Relaxed structures from a DFT study of an O vacancy holding one H in amorphous In-Ta oxide (In:Ta = 5:1)

They can include metastable forms and reference structures, such as a clean host or a free molecule. Learned potentials proposed many of the starting structures, and made any amorphous part.

A periodic cell (In50O100Ta10), relaxed in r2SCAN:
160
Lattice="12.9351 0 0 0 12.9351 0 0 0 12.9351" pbc="T T T"
In 2.288 1.317 0.021
In 10.147 3.471 0.111
In 10.003 8.221 0.156
In 3.197 4.745 0.259
Ta 11.311 0.592 0.364
In 6.969 5.897 0.543
O 2.904 8.389 0.583
O 9.64 12.431 0.831
O 3.457 2.861 0.945
O 6.153 8.711 1.205
O 0.341 9.946 1.214
In 5.391 0.073 1.343
O 11.378 4.687 1.279
O 8.614 6.984 1.311
O 7.093 11.874 1.335
O 6.251 2.023 1.371
O 0.104 6.574 1.421
O 12.192 12.287 1.443
O 3.94 11.26 1.468
O 10.566 1.975 1.588
O 9.952 9.39 1.901
O 1.98 0.705 2.04
O 2.77 5.748 2
In 1.187 8.149 2.014
In 1.748 11.553 2.008
In 4.344 9.309 2.141
O 5.955 5.322 2.367
In 7.877 8.871 2.405
In 5.109 3.321 2.47
In 11.688 10.438 2.578
In 8.689 12.086 2.671
O 0.817 3.92 2.857
Ta 12.299 5.256 2.863
O 2.429 9.472 2.959
In 0.797 1.873 3.223
O 8.566 3.86 3.222
In 9.088 5.861 3.18
O 5.232 0.165 3.396
O 10.983 6.655 3.396
In 10.127 2.458 3.607
O 12.749 8.957 3.741
O 7.834 10.472 3.699
O 0.534 11.548 3.746
O 3.526 3.64 3.794
Ta 2.378 5.29 3.817
O 7.68 7.329 3.843
O 11.862 1.312 3.944
O 0.689 6.324 3.911
In 5.568 6.684 3.925
O 5.28 8.788 3.94
O 11.341 4.141 4.107
O 10.466 11.419 4.097
O 8.119 0.479 4.268
O 6.141 2.621 4.423
O 3.606 6.47 4.448
Ta 6.253 0.718 4.782
In 1.488 9.881 4.822
In 12.082 12.501 5.033
O 1.635 1.371 5.085
In 11.815 7.736 5.057
O 3.294 10.947 5.052
In 7.592 3.909 5.225
O 9.032 5.5 5.43
In 9.009 10.315 5.364
O 1.796 4.491 5.626
In 5.134 10.01 5.636
O 9.371 2.655 5.716
In 3.092 2.781 5.66
O 6.335 5.744 5.675
O 9.805 8.411 5.777
O 4.415 1.035 5.911
O 5.945 11.935 5.944
In 2.551 12.64 5.905
In 7.939 7.277 5.979
O 1.89 8.257 6.043
In 10.667 4.468 6.12
O 0.662 11.524 6.38
O 11.803 6.272 6.524
O 7.167 9.314 6.457
In 9.116 0.774 6.695
O 12.086 9.285 6.74
O 11.26 0.417 6.773
O 6.899 1.117 6.81
O 8.949 11.629 6.973
O 12.184 3.556 7.095
In 0.61 5.128 7.233
O 3.97 6.621 7.211
O 4.089 3.449 7.283
O 7.114 3.843 7.399
Ta 5.297 0.196 7.539
In 5.285 5.108 7.459
O 4.247 9.343 7.464
Ta 2.787 7.933 7.633
In 12.698 1.654 7.659
O 3.57 12.25 7.702
O 1.839 1.375 7.827
In 10.625 8.119 7.821
O 8.639 6.966 7.94
Ta 0.116 10.484 7.994
In 7.659 10.54 8.212
O 1.492 6.611 8.398
O 1.607 9.583 8.395
O 8.909 1.577 8.734
O 6.069 11.766 8.745
Ta 8.032 3.267 8.903
In 3.115 2.763 9.012
O 9.484 4.369 9.03
O 6.335 6.194 9.041
O 9.057 9.175 9.042
O 4.884 1.313 9.094
O 1.185 3.882 9.137
O 0.324 12.027 9.104
O 11.565 6.945 9.244
O 11.712 9.769 9.293
In 4.559 9.937 9.417
In 2.19 12.81 9.352
Ta 7.686 7.487 9.487
O 11.958 1.704 9.576
O 3.944 4.572 9.694
O 3.312 8.096 9.714
O 6.547 9.096 9.683
In 2.089 5.504 10.129
In 10.299 0.683 10.187
O 6.928 3.573 10.349
O 3.692 11.685 10.268
O 8.964 11.996 10.333
In 10.46 5.623 10.368
In 10.025 10.279 10.609
In 5.5 0.079 10.716
O 2.171 1.596 10.701
In 12.472 8.207 10.65
In 5.363 5.53 10.815
O 8.835 6.862 10.754
In 0.243 2.758 10.886
O 1.038 6.925 11.333
O 1.296 9.452 11.339
O 11.53 4.162 11.445
O 7.134 0.956 11.621
Ta 2.716 8.163 11.637
O 4.306 9.382 11.61
O 6.473 7.083 11.72
O 6.146 11.259 11.734
O 11.476 12.348 11.663
O 3.48 6.309 11.754
O 10.055 1.65 11.996
O 1.425 4.297 11.983
O 11.207 6.866 12.022
O 11.393 9.509 11.972
In 6.466 9.19 12.082
O 8.576 9.61 12.151
In 0.013 10.942 12.299
In 3.646 11.257 12.327
In 6.813 2.817 12.447
In 8.051 12.08 12.387
O 4.273 0.395 12.506
O 5.456 4.515 12.645
In 12.742 5.536 12.627
O 1.741 12.041 12.714
O 12.933 1.65 12.762
O 8.269 4.259 12.9

A periodic cell (HIn50O99Ta10, charge +1), relaxed in r2SCAN:
160
Lattice="12.9351 0 0 0 12.9351 0 0 0 12.9351" pbc="T T T"
In 2.292 1.319 0.008
O 8.256 4.245 0.012
In 10.118 3.451 0.124
In 9.979 8.208 0.151
In 3.166 4.773 0.303
Ta 11.288 0.572 0.383
In 6.979 5.892 0.535
O 2.885 8.404 0.576
O 9.634 12.407 0.847
O 3.435 2.893 0.975
O 6.152 8.709 1.208
O 0.352 9.886 1.247
In 5.385 0.08 1.336
O 6.245 2.027 1.335
O 11.371 4.626 1.312
O 8.61 6.979 1.304
O 7.088 11.88 1.36
O 12.197 12.235 1.411
O 12.869 6.605 1.517
O 3.939 11.251 1.46
O 10.554 1.953 1.62
O 9.978 9.318 1.935
O 2.03 0.667 2.013
O 2.59 5.81 2.018
In 1.219 8.082 2.018
In 1.756 11.516 1.967
In 4.374 9.325 2.163
O 5.854 5.345 2.309
In 7.885 8.848 2.414
In 5.128 3.313 2.457
In 11.704 10.354 2.619
In 8.69 12.073 2.693
O 0.817 3.819 2.83
Ta 12.375 5.096 2.861
O 2.458 9.412 2.969
In 0.801 1.741 3.203
O 8.595 3.916 3.229
In 9.239 5.892 3.223
H 10.892 6.614 3.206
O 5.243 0.185 3.392
In 10.123 2.479 3.634
O 7.858 10.446 3.715
O 0.536 11.54 3.697
O 3.563 3.699 3.811
O 7.718 7.282 3.83
O 12.78 8.884 3.807
Ta 2.416 5.293 3.872
In 5.593 6.685 3.898
O 5.324 8.781 3.945
O 11.864 1.328 3.971
O 0.617 6.237 3.991
O 10.484 11.4 4.087
O 11.302 4.255 4.151
O 8.137 0.476 4.291
O 6.163 2.634 4.403
O 3.597 6.532 4.433
Ta 6.261 0.731 4.782
In 1.553 9.935 4.796
O 1.696 1.341 5.043
O 3.358 10.944 5.03
In 12.088 12.476 5.02
In 7.607 3.939 5.207
In 12.516 7.682 5.42
In 9.062 10.276 5.366
O 9.074 5.501 5.47
O 1.823 4.492 5.639
O 9.375 2.648 5.725
In 3.102 2.765 5.681
O 6.327 5.758 5.657
In 5.184 9.998 5.652
O 9.786 8.385 5.82
O 4.443 1.06 5.919
O 5.948 11.95 5.944
In 2.598 12.632 5.9
In 7.941 7.281 5.971
O 1.656 8.208 6.071
In 10.639 4.426 6.285
O 0.697 11.468 6.313
O 7.128 9.302 6.484
O 11.882 6.167 6.609
In 9.128 0.732 6.665
O 11.259 0.333 6.769
O 6.918 1.125 6.817
O 12.049 9.309 6.83
O 12.232 3.397 7.019
O 8.944 11.595 6.973
O 3.905 6.631 7.175
O 4.071 3.503 7.296
In 0.639 4.954 7.312
O 7.106 3.862 7.37
In 5.284 5.144 7.437
O 4.16 9.324 7.436
Ta 5.334 0.204 7.544
In 12.704 1.507 7.735
Ta 2.724 7.907 7.669
O 3.596 12.244 7.689
O 1.892 1.435 7.803
In 10.523 8.137 7.798
O 8.554 6.965 7.961
Ta 0.099 10.54 8.014
In 7.663 10.52 8.227
O 1.462 6.567 8.404
O 1.581 9.624 8.421
O 8.952 1.581 8.689
Ta 8.142 3.302 8.806
O 9.646 4.396 8.77
O 6.077 11.771 8.751
O 0.331 12.236 8.894
In 3.125 2.783 9.033
O 6.256 6.221 9.046
O 4.868 1.317 9.096
O 9.056 9.165 9.104
O 1.155 3.878 9.191
O 11.51 7.041 9.234
In 2.241 12.848 9.325
In 4.532 9.931 9.381
O 11.758 9.93 9.382
Ta 7.643 7.474 9.523
O 11.906 1.742 9.613
O 3.895 4.582 9.748
O 3.261 8.056 9.684
O 6.517 9.112 9.682
In 10.26 0.687 10.205
In 2.042 5.507 10.185
O 7.158 3.591 10.314
In 10.468 5.613 10.301
O 3.688 11.682 10.254
O 8.92 12.008 10.356
In 10.021 10.319 10.65
In 5.496 0.078 10.711
O 2.151 1.608 10.71
O 8.791 6.738 10.736
In 12.441 8.248 10.653
In 5.289 5.611 10.829
In 0.206 2.758 10.932
O 1.274 9.476 11.34
O 0.996 6.95 11.358
O 11.487 4.175 11.456
O 7.118 0.956 11.618
Ta 2.679 8.192 11.644
O 4.278 9.374 11.567
O 6.471 7.116 11.704
O 11.453 12.343 11.66
O 3.439 6.328 11.796
O 6.102 11.272 11.782
O 10.032 1.632 12.025
O 1.371 4.327 12.039
O 11.176 6.869 11.991
O 11.372 9.508 12.014
In 6.448 9.209 12.089
O 8.558 9.607 12.161
In 3.652 11.259 12.315
In 6.819 2.831 12.403
In 12.912 10.938 12.36
In 8.03 12.093 12.411
O 4.257 0.404 12.501
O 5.463 4.519 12.594
In 12.685 5.575 12.658
O 1.734 12.018 12.704
O 12.917 1.64 12.795

A periodic cell (HIn50O99Ta10, charge +1), relaxed in HSE06:
160
Lattice="12.9351 0 0 0 12.9351 0 0 0 12.9351" pbc="T T T"
In 2.277 1.309 0.016
O 8.266 4.229 0.041
In 10.132 3.461 0.129
In 9.983 8.204 0.131
In 3.135 4.74 0.256
Ta 11.309 0.585 0.421
In 7 5.88 0.508
O 2.812 8.404 0.573
O 3.436 2.879 0.922
O 9.622 12.442 0.872
O 6.146 8.762 1.218
O 6.217 2.055 1.314
O 11.411 4.637 1.289
O 8.605 6.98 1.288
O 0.301 9.92 1.254
In 5.353 0.116 1.355
O 7.07 11.957 1.35
O 12.928 6.593 1.494
O 3.925 11.26 1.472
O 12.171 12.267 1.482
O 10.57 1.984 1.641
O 10.001 9.289 1.915
O 2.008 0.669 2.018
O 2.666 5.729 2.004
In 1.165 8.141 2.026
In 1.73 11.53 1.979
In 4.365 9.349 2.173
O 5.898 5.357 2.3
In 5.149 3.348 2.44
In 7.907 8.835 2.381
In 11.68 10.357 2.64
In 8.653 12.111 2.688
O 0.83 3.814 2.829
Ta 12.41 5.103 2.84
O 2.44 9.447 2.954
In 0.845 1.756 3.248
O 8.641 3.929 3.249
In 9.246 5.904 3.222
H 10.896 6.615 3.157
O 5.249 0.211 3.409
In 10.189 2.516 3.645
O 7.893 10.438 3.66
O 0.536 11.533 3.725
O 3.598 3.671 3.794
Ta 2.449 5.275 3.839
O 7.735 7.3 3.823
O 12.783 8.873 3.815
In 5.617 6.694 3.882
O 5.279 8.777 3.949
O 11.91 1.343 3.999
O 0.666 6.238 3.95
O 11.338 4.285 4.138
O 10.491 11.403 4.099
O 8.114 0.43 4.329
O 6.199 2.634 4.42
O 3.636 6.487 4.422
Ta 6.253 0.739 4.809
In 1.555 9.946 4.797
In 12.087 12.477 5.018
O 1.769 1.358 5.059
O 3.334 10.963 5.054
In 7.651 3.933 5.201
In 9.047 10.301 5.332
In 12.601 7.664 5.445
O 9.1 5.512 5.47
O 1.855 4.462 5.602
O 6.357 5.754 5.63
O 9.406 2.635 5.718
In 3.176 2.784 5.672
In 5.136 9.997 5.653
O 9.73 8.439 5.883
In 2.599 12.644 5.942
O 4.471 1.083 5.958
In 7.947 7.282 5.963
O 5.91 11.945 5.958
O 1.709 8.214 6.055
In 10.665 4.448 6.283
O 0.698 11.477 6.347
O 7.065 9.288 6.433
O 11.972 6.115 6.56
In 9.139 0.709 6.67
O 11.273 0.317 6.773
O 6.934 1.091 6.845
O 12.068 9.286 6.788
O 12.243 3.386 6.992
O 8.911 11.571 6.961
O 3.965 6.653 7.204
O 4.039 3.554 7.338
In 0.685 4.908 7.272
O 7.121 3.848 7.354
In 5.328 5.142 7.397
O 4.132 9.346 7.455
Ta 5.341 0.187 7.571
In 12.684 1.53 7.733
Ta 2.744 7.893 7.674
O 3.595 12.259 7.713
O 1.852 1.397 7.848
In 10.494 8.259 7.829
O 8.474 6.99 7.964
Ta 0.094 10.517 8.003
In 7.583 10.46 8.14
O 1.504 6.52 8.364
O 1.525 9.541 8.418
O 9.025 1.571 8.675
O 9.696 4.399 8.69
Ta 8.206 3.287 8.759
O 6.088 11.758 8.756
In 3.107 2.765 9.049
O 0.356 12.118 9.001
O 4.861 1.301 9.112
O 6.222 6.169 9.075
O 8.974 9.181 9.105
O 1.138 3.858 9.178
O 11.465 7.07 9.195
O 11.654 9.893 9.292
In 4.505 9.914 9.409
In 2.225 12.836 9.357
Ta 7.595 7.447 9.537
O 11.94 1.707 9.627
O 3.254 8.058 9.693
O 6.461 9.077 9.663
O 3.828 4.507 9.896
In 2.003 5.489 10.171
In 10.294 0.698 10.252
O 7.304 3.542 10.295
In 10.464 5.616 10.251
O 3.682 11.669 10.271
O 8.97 12.049 10.463
In 12.412 8.259 10.614
In 9.947 10.291 10.639
In 5.471 0.063 10.729
O 2.137 1.593 10.729
O 8.771 6.686 10.702
In 5.215 5.663 10.842
In 0.202 2.757 10.943
O 0.972 6.958 11.301
O 1.232 9.469 11.333
O 11.463 4.194 11.429
O 7.066 0.979 11.623
Ta 2.639 8.194 11.649
O 4.242 9.376 11.597
O 6.462 7.131 11.696
O 11.505 12.386 11.72
O 3.399 6.344 11.816
O 6.132 11.269 11.772
O 1.329 4.347 12.022
O 11.171 6.89 11.96
O 11.353 9.528 11.956
O 10.045 1.643 12.058
In 6.441 9.221 12.098
O 8.552 9.528 12.142
In 3.633 11.256 12.337
In 6.826 2.853 12.387
In 12.9 10.934 12.35
In 8.018 12.179 12.427
O 4.239 0.378 12.515
O 5.494 4.537 12.562
In 12.661 5.597 12.629
O 1.719 11.998 12.731
O 12.923 1.665 12.814

A periodic cell (In50O100Ta10), relaxed in HSE06:
160
Lattice="12.9351 0 0 0 12.9351 0 0 0 12.9351" pbc="T T T"
In 2.273 1.308 0.027
In 10.157 3.481 0.128
In 10.005 8.215 0.138
In 3.178 4.724 0.223
Ta 11.328 0.6 0.398
In 6.99 5.878 0.517
O 2.865 8.399 0.581
O 3.451 2.854 0.898
O 9.625 12.457 0.854
O 6.152 8.76 1.212
O 0.304 9.967 1.226
O 6.214 2.05 1.347
O 11.402 4.703 1.28
O 8.616 6.971 1.3
O 7.073 11.939 1.325
In 5.361 0.102 1.357
O 0.138 6.572 1.409
O 3.923 11.261 1.474
O 12.159 12.306 1.504
O 10.577 1.998 1.607
O 9.97 9.356 1.885
O 1.965 0.705 2.041
O 2.829 5.68 1.993
In 1.151 8.182 2.012
In 1.73 11.561 2.021
In 4.333 9.322 2.143
O 5.971 5.326 2.343
In 7.898 8.856 2.374
In 5.11 3.342 2.458
In 11.666 10.436 2.592
In 8.651 12.117 2.664
O 0.83 3.913 2.861
Ta 12.335 5.267 2.859
O 2.413 9.476 2.95
O 8.622 3.88 3.235
In 9.113 5.874 3.175
In 0.839 1.88 3.256
O 5.231 0.191 3.406
O 11.009 6.649 3.402
In 10.194 2.489 3.614
O 7.877 10.457 3.652
O 3.542 3.596 3.789
Ta 2.407 5.262 3.794
O 7.699 7.333 3.826
O 12.735 8.957 3.76
O 0.548 11.541 3.768
O 0.741 6.323 3.869
In 5.59 6.683 3.899
O 5.244 8.774 3.938
O 11.909 1.323 3.966
O 11.386 4.158 4.111
O 10.48 11.418 4.111
O 8.09 0.432 4.296
O 6.176 2.621 4.431
O 3.652 6.403 4.448
Ta 6.242 0.724 4.802
In 1.491 9.87 4.819
In 12.091 12.499 5.03
O 1.698 1.369 5.093
In 11.797 7.744 5.077
O 3.28 10.945 5.057
In 7.638 3.899 5.209
In 9.013 10.327 5.332
O 9.055 5.501 5.433
O 1.814 4.469 5.601
O 6.366 5.743 5.642
In 5.099 9.999 5.631
O 9.398 2.634 5.702
In 3.131 2.788 5.677
O 9.796 8.428 5.791
O 4.44 1.056 5.943
O 5.904 11.924 5.946
In 2.555 12.631 5.914
In 7.949 7.274 5.954
O 1.942 8.265 6.04
In 10.693 4.477 6.11
O 7.142 9.3 6.399
O 0.663 11.513 6.396
O 11.853 6.244 6.483
In 9.131 0.751 6.697
O 12.07 9.278 6.742
O 11.276 0.411 6.768
O 6.911 1.077 6.832
O 8.925 11.604 6.956
O 12.197 3.551 7.082
In 0.633 5.109 7.195
O 4.062 3.503 7.322
O 4.024 6.643 7.255
O 7.127 3.832 7.372
In 5.328 5.113 7.403
O 4.233 9.361 7.479
Ta 5.3 0.176 7.556
Ta 2.8 7.926 7.64
In 12.683 1.666 7.676
O 3.559 12.264 7.706
In 10.58 8.194 7.842
O 1.816 1.379 7.86
O 8.578 7.003 7.929
Ta 0.108 10.473 7.992
In 7.598 10.484 8.13
O 1.526 6.568 8.364
O 1.556 9.517 8.392
O 8.968 1.576 8.72
O 6.069 11.738 8.734
Ta 8.083 3.262 8.86
In 3.094 2.762 9.032
O 9.524 4.377 8.963
O 9.004 9.193 9.044
O 4.872 1.285 9.104
O 1.16 3.871 9.149
O 6.315 6.15 9.06
O 0.358 11.971 9.138
O 11.524 6.989 9.222
O 11.661 9.789 9.269
In 4.546 9.931 9.434
In 2.188 12.816 9.361
Ta 7.648 7.464 9.494
O 11.977 1.686 9.598
O 3.302 8.11 9.725
O 6.507 9.062 9.662
O 3.877 4.514 9.833
In 2.046 5.494 10.127
In 10.321 0.7 10.234
O 7.035 3.523 10.324
In 10.465 5.626 10.328
O 3.685 11.679 10.277
O 9.012 12.035 10.43
In 12.451 8.228 10.628
In 9.967 10.263 10.61
In 5.477 0.063 10.733
O 2.155 1.585 10.717
O 8.82 6.815 10.719
In 5.295 5.592 10.82
In 0.237 2.763 10.904
O 1.019 6.943 11.294
O 1.271 9.456 11.348
O 11.507 4.181 11.44
O 7.082 0.97 11.633
Ta 2.689 8.173 11.64
O 4.284 9.395 11.629
O 6.469 7.099 11.716
O 6.189 11.255 11.71
O 11.52 12.385 11.717
O 3.448 6.332 11.774
O 11.376 9.524 11.94
O 10.064 1.659 12.032
O 1.386 4.326 11.984
O 11.202 6.884 11.996
In 6.462 9.203 12.091
O 8.573 9.537 12.135
In -0.001 10.936 12.301
In 3.612 11.255 12.34
In 6.811 2.836 12.427
In 8.04 12.156 12.399
O 4.254 0.365 12.517
O 5.474 4.531 12.604
In 12.717 5.56 12.615
O 1.72 12.028 12.742
O 12.933 1.671 12.785
O 8.275 4.239 12.923

A periodic cell (HIn50O99Ta10, charge -1), relaxed in r2SCAN:
160
Lattice="12.9351 0 0 0 12.9351 0 0 0 12.9351" pbc="T T T"
O 8.422 4.282 0.05
In 10.375 3.676 0.331
In 3.186 4.852 0.307
Ta 11.253 0.63 0.39
In 7.142 5.955 0.43
O 2.869 8.424 0.548
In 10.55 7.787 0.788
O 3.534 2.977 0.903
O 9.592 12.484 0.892
O 5.884 8.84 1.106
O 12.382 4.144 1.16
O 8.455 7.401 1.202
In 5.319 0.129 1.319
O 6.279 2.046 1.303
O 12.567 6.862 1.426
O 0.478 9.967 1.352
O 12.196 12.262 1.431
O 3.737 11.322 1.502
O 7.027 11.952 1.453
O 10.613 2.009 1.666
O 10.409 5.479 1.743
O 1.88 0.925 1.939
O 2.256 5.843 1.878
In 1.551 11.788 1.924
In 1.25 7.993 1.961
O 5.897 5.39 2.223
In 4.2 9.387 2.199
In 5.171 3.369 2.41
In 11.46 10.079 2.42
In 7.424 8.771 2.478
In 8.689 12.118 2.728
Ta 12.229 5.196 2.783
O 2.483 8.984 3.183
In 0.701 1.874 3.295
O 0.751 3.929 3.269
O 5.185 0.195 3.371
O 8.432 3.723 3.376
In 9.151 5.7 3.353
O 8.053 10.335 3.578
In 10.065 2.421 3.715
O 3.532 3.781 3.699
H 10.986 6.767 3.745
O 0.544 6.373 3.848
O 7.711 7.163 3.841
O 5.482 8.781 3.828
Ta 2.263 5.32 3.86
In 5.558 6.602 3.911
O 0.985 11.85 3.92
O 11.798 1.268 4.037
O 12.647 9.179 3.963
O 10.478 11.328 4.042
O 11.14 4.286 4.065
O 3.561 6.548 4.222
O 8.124 0.482 4.331
O 6.052 2.626 4.42
Ta 6.198 0.721 4.776
In 1.551 9.859 4.809
O 3.423 10.831 4.998
In 12.096 12.333 4.97
O 1.719 1.448 5.071
In 11.943 7.73 5.2
In 7.523 3.849 5.327
In 8.966 10.212 5.415
O 9.01 5.446 5.539
In 3.172 2.831 5.567
O 1.912 4.666 5.678
O 6.274 5.7 5.685
In 5.233 9.944 5.66
In 2.553 12.577 5.668
O 9.812 8.336 5.837
O 4.407 1.035 5.857
O 9.354 2.643 5.853
O 5.933 11.942 5.905
In 7.902 7.233 6.008
O 1.698 8.225 6.116
In 10.633 4.428 6.321
O 7.166 9.241 6.358
O 0.658 11.396 6.372
O 11.841 6.189 6.574
O 11.242 0.277 6.711
In 9.113 0.686 6.659
O 6.86 1.131 6.793
O 12.298 3.418 6.916
O 11.99 9.27 6.928
O 8.889 11.562 6.988
O 3.918 6.662 7.095
O 4.075 3.47 7.241
In 0.613 5.063 7.274
Ta 5.262 0.179 7.513
O 7.047 3.862 7.453
In 5.219 5.155 7.515
O 4.209 9.339 7.458
In 12.657 1.506 7.64
Ta 2.735 7.936 7.639
O 3.528 12.266 7.573
O 1.814 1.437 7.84
In 10.508 8.138 7.913
O 8.554 7.023 7.994
Ta 0.09 10.483 8.067
O 1.491 6.598 8.413
O 1.614 9.623 8.467
In 7.869 10.774 8.628
O 8.956 1.539 8.681
O 9.739 4.379 8.658
Ta 8.224 3.289 8.774
O 6.044 11.808 8.754
In 3.08 2.799 8.967
O 6.251 6.32 9.03
O 0.268 12.18 8.954
O 4.814 1.328 9.057
O 1.162 3.934 9.131
O 11.544 6.97 9.256
O 9.101 9.137 9.287
In 2.18 12.841 9.267
In 4.552 9.98 9.381
O 11.87 1.739 9.538
O 11.769 9.885 9.508
O 3.99 4.624 9.624
Ta 7.66 7.524 9.593
O 3.316 8.036 9.7
O 6.57 9.242 9.734
In 2.12 5.53 10.131
O 8.956 11.947 10.146
In 10.257 0.686 10.24
O 3.644 11.737 10.227
O 7.37 3.579 10.337
In 10.485 5.548 10.312
In 5.412 0.182 10.73
O 2.144 1.647 10.665
O 8.77 6.599 10.708
In 12.398 8.196 10.719
In 0.2 2.764 10.829
In 5.311 5.691 10.815
In 10.069 10.335 10.919
O 1.277 9.487 11.35
O 11.554 4.151 11.431
O 1.047 6.951 11.351
O 4.246 9.454 11.541
O 7.137 0.964 11.587
O 6.526 7.245 11.615
Ta 2.693 8.232 11.61
O 11.311 12.228 11.694
O 3.502 6.347 11.786
O 1.523 4.294 11.908
O 5.924 11.41 11.872
O 11.228 6.748 11.999
O 10.059 1.698 12.06
In 6.431 9.336 12.082
O 11.417 9.389 12.2
O 8.42 10.051 12.237
In 3.577 11.319 12.32
In 7.023 2.858 12.424
In 12.906 10.911 12.396
O 4.177 0.486 12.514
O 5.663 4.574 12.514
In 7.942 12.121 12.485
O 12.857 1.574 12.65
In 12.87 5.543 12.615
O 1.662 12.116 12.636
In 2.249 1.46 12.88

A periodic cell (HIn50O99Ta10, charge -1), relaxed in HSE06:
160
Lattice="12.9351 0 0 0 12.9351 0 0 0 12.9351" pbc="T T T"
O 8.447 4.268 0.093
In 10.385 3.657 0.291
In 3.07 4.855 0.282
Ta 11.267 0.642 0.389
In 7.164 5.946 0.399
O 2.84 8.439 0.533
O 3.519 3.006 0.828
In 10.508 7.735 0.82
O 9.605 12.506 0.901
O 12.314 4.2 1.129
O 8.39 7.457 1.114
O 5.865 8.915 1.107
In 5.309 0.146 1.34
O 6.239 2.071 1.278
O 12.609 6.858 1.404
O 0.431 9.98 1.422
O 12.268 12.347 1.393
O 3.713 11.322 1.518
O 7.037 12.017 1.472
O 10.624 2.022 1.659
O 10.4 5.604 1.773
O 1.886 0.942 1.936
O 2.297 5.854 1.889
In 1.265 7.997 1.943
In 1.533 11.812 1.935
O 5.913 5.39 2.206
In 4.186 9.398 2.206
In 5.144 3.402 2.35
In 7.391 8.74 2.475
In 11.427 9.921 2.505
In 8.711 12.104 2.725
Ta 12.242 5.233 2.768
O 0.752 3.935 3.2
O 2.489 8.945 3.189
In 0.749 1.889 3.318
O 5.201 0.178 3.388
O 8.478 3.696 3.4
In 9.175 5.658 3.401
O 8.132 10.286 3.517
In 10.138 2.439 3.712
O 3.537 3.741 3.666
Ta 2.273 5.303 3.84
O 0.581 6.355 3.824
H 11.043 6.781 3.788
O 7.74 7.132 3.822
O 5.472 8.749 3.809
In 5.579 6.576 3.905
O 1.005 11.837 3.936
O 11.845 1.267 4.027
O 11.154 4.313 4.04
O 12.644 9.146 4.043
O 10.51 11.302 4.009
O 3.595 6.48 4.241
O 8.122 0.394 4.372
O 6.088 2.596 4.429
Ta 6.207 0.705 4.792
In 1.562 9.835 4.805
In 12.107 12.313 4.937
O 3.421 10.812 5.003
O 1.79 1.436 5.062
In 7.55 3.812 5.332
In 11.914 7.721 5.283
In 8.895 10.194 5.413
In 3.235 2.825 5.551
O 1.921 4.607 5.636
O 9.029 5.424 5.563
O 6.303 5.675 5.671
In 5.212 9.923 5.664
In 2.566 12.556 5.673
O 9.382 2.614 5.843
O 4.436 1.04 5.875
O 9.799 8.358 5.889
O 5.906 11.923 5.927
In 7.916 7.209 6
O 1.758 8.235 6.124
O 7.128 9.187 6.247
In 10.657 4.413 6.339
O 0.662 11.367 6.375
O 11.906 6.113 6.548
In 9.131 0.648 6.636
O 11.259 0.25 6.675
O 6.876 1.09 6.81
O 12.312 3.377 6.893
O 11.996 9.238 6.954
O 8.866 11.525 6.999
O 3.966 6.674 7.122
In 0.651 5.006 7.239
O 4.059 3.498 7.253
Ta 5.263 0.169 7.525
O 7.059 3.842 7.453
In 5.248 5.15 7.5
O 4.211 9.346 7.485
In 12.651 1.485 7.629
O 3.526 12.276 7.575
Ta 2.754 7.922 7.652
O 1.796 1.432 7.864
O 8.496 7.099 8.007
In 10.446 8.274 7.986
Ta 0.106 10.469 8.062
O 1.512 6.558 8.366
O 1.604 9.584 8.479
O 9.02 1.526 8.641
O 9.767 4.387 8.608
Ta 8.279 3.266 8.736
In 7.881 10.841 8.709
O 6.048 11.824 8.782
In 3.072 2.803 8.97
O 0.297 12.137 8.97
O 4.802 1.319 9.065
O 1.157 3.928 9.123
O 6.232 6.295 9.052
O 11.485 7.031 9.25
In 2.178 12.854 9.279
O 9.055 9.181 9.353
In 4.537 9.998 9.395
O 11.895 1.715 9.53
O 11.726 9.891 9.48
Ta 7.605 7.534 9.614
O 3.948 4.611 9.676
O 3.299 8.017 9.715
O 6.54 9.262 9.731
In 2.09 5.539 10.11
O 3.635 11.752 10.238
O 8.984 11.987 10.161
In 10.279 0.707 10.252
O 7.503 3.509 10.327
In 10.458 5.583 10.273
O 2.139 1.657 10.671
O 8.727 6.581 10.691
In 12.361 8.229 10.721
In 5.382 0.195 10.755
In 0.188 2.78 10.811
In 5.25 5.733 10.827
In 10.069 10.379 10.961
O 1.014 6.969 11.307
O 11.522 4.184 11.382
O 1.242 9.492 11.371
O 4.206 9.469 11.532
O 7.106 0.964 11.61
O 6.496 7.286 11.592
Ta 2.656 8.245 11.6
O 11.316 12.245 11.708
O 3.458 6.353 11.807
O 1.452 4.335 11.883
O 5.897 11.423 11.892
O 10.07 1.725 12.05
O 11.189 6.782 11.992
In 6.418 9.363 12.089
O 11.409 9.418 12.203
O 8.389 10.115 12.224
In 3.573 11.322 12.338
In 7.053 2.865 12.415
O 4.161 0.48 12.542
O 5.751 4.591 12.453
In 12.888 10.913 12.458
In 7.922 12.154 12.515
O 12.855 1.615 12.623
In 12.81 5.574 12.569
O 1.658 12.095 12.655
In 2.229 1.446 12.872
